Crystal	Symmetry	System	Functional	Remark	Mean electron mass [m_e]
ScCd2CuS4	I-42m	-	DFT-PBE	-	0.30
Mo2S3Se	Cm	two-dimensional crystal, 1-layer	GLLB-SC	-	0.50
AlGaS3	C2/m	-	AM05	doubtful	0.18
MgSO4	Cmcm	-	r²SCAN+D4	-	0.51
Zn4Cd8Se5S3Te4	P1	-	DFT-r2SCAN	-	0.12
Ga2AlInO6	R3	-	PBE+D3(BJ)	-	0.25
Y2GeSiO7	Cm	-	DFT-PBE	-	0.49
SnHfSi2O8	Fmm2	-	DFT-PBE	-	0.97
NaScSTe	R3m	-	DFT-PBEsol	-	0.61
sulfur (S)	P3_221	-	r²SCAN+D3(BJ)	-	1.37
Na4B2O5	C2/c	-	DFT (LDA)	-	0.52
Li9PN2	R-3m	-	DFT-PBEsol	-	0.36
rhombohedral bismuth telluride	R-3m	two-dimensional crystal, 1-layer	r²SCAN+D3(BJ)	-	0.11
MgZnCl4	P2/m	sheet, 2 layers	PBEsol+D3(BJ)	-	0.62
Li2NaN3C3O3	Cm	-	DFT-PBE	-	0.68
TiZrSi2N4O2	P1	-	DFT-PBE	-	2.56
WV2O8	P2	-	DFT-r2SCAN	-	0.83
GaAl5PSb4As	Pm	-	DFT-PBE	-	0.12
ZnPS3	C2/m	-	r²SCAN+D3(BJ)	-	0.32
HgZnCdMgTe4	Aem2	-	DFT-r2SCAN	-	0.10
Ge2CO2	I-4m2	two-dimensional crystal, 1-layer	PBE+D3(BJ)	-	0.33
Sn3GeHfSiN8	Pm	-	GLLB-SC	-	0.26
Ca6Ge2SO	C2/m	-	DFT-PBEsol	-	0.21
rhombohedral antimony triiodide	R-3	two-dimensional crystal, 3-layer slab	PBE+D3(BJ)	doubtful: the result may have an error that comes from the set-up or the analysis	0.37
β-H2NiO2	-	two-dimensional crystal, 3-layer slab	DFT-r2SCAN	-	0.75
BiSc2SbSe2Te4	-	sheet	DFT-PBE	doubtful	0.33
W2Se3Te	C2/m	two-dimensional crystal, 1-layer	vdW-DF-cx	-	0.45
MoW3S2O6	Cm	-	DFT (LDA)	-	0.73
AlGaAsSb	R3m	-	PBE+D3(BJ)	-	0.08
SnHf2S3Se3	Cm	two-dimensional crystal, 2-layer slab	PBE+D3(BJ)	-	0.37
Al6PSb4As	Pm	-	DFT-r2SCAN	-	0.22
In3Al2GaZn3O12	Cm	-	DFT-PBEsol	-	0.22